ωB97X-D3(BJ) predicts that gaseous H3PO3⁺ (doublet, cation of: phosphonic acid) has a length of the shortest P-O bond of 1.539 Å, a longest P–O bond distance of 1.585 Å, an O–H bond length of 0.971 Å and a P–H bond length of 1.385 Å.
ωB97X-D3(BJ) predicts that gaseous PhPO3H2 (name: phenylphosphonic acid) has a length of the shortest P-O bond of 1.466 Å, a longest P–O bond distance of 1.608 Å, an O–H bond length of 0.968 Å, a P–C bond length of 1.786 Å, a minimum bond length d_min(C–C) of 1.393 Å and a largest bonded C–C distance of 1.402 Å.